First-principles data

Compound, System, Theory, Remark, Result
two-atom system of uncharged Li and Hf in free space, "lowest state found, E(AB) − E(A) − E(B)", scalar-relativistic MP2, "not checked against measurements; lacks spin-orbit coupling, which matters here; less sure, as one determinant describes the pair poorly", interaction potential at an internuclear distance of 2.4 Å -0.193 eV
two-atom system of uncharged Ag and Te in free space, "lowest state found, E(AB) − E(A) − E(B)", scalar-relativistic r²SCAN, not checked against measurements, interaction potential at an internuclear distance of 2.4 Å -2.019 eV
two-atom system of uncharged Nb and W in free space, "lowest state found, E(AB) − E(A) − E(B)", scalar-relativistic LDA, not checked against measurements, interaction potential at an internuclear distance of 0.8 Å 601.6 eV; interaction potential at an internuclear distance of 0.9 Å 354.8 eV; interaction potential at an internuclear distance of 1 Å 209.7 eV
an isolated pair of neutral Ru and Cd atoms, "lowest electronic state found, relative to the separate atoms", scalar-relativistic MP2, not checked against measurements, interaction potential at an internuclear distance of 0.4 Å 5733.7 eV; interaction potential at an internuclear distance of 0.45 Å 4100.6 eV; interaction potential at an internuclear distance of 0.5 Å 3034.1 eV; interaction potential at an internuclear distance of 0.6 Å 1735.3 eV; interaction potential at an internuclear distance of 0.7 Å 1000.8 eV; interaction potential at an internuclear distance of 0.8 Å 581.7 eV